{"formula": "trigonal Ge₂Si", "sg": "P-3m1", "case": "(0001) biaxial strain, ε = +1.5%", "xc": "r2SCAN", "calculated E_gap [eV]": 0.5}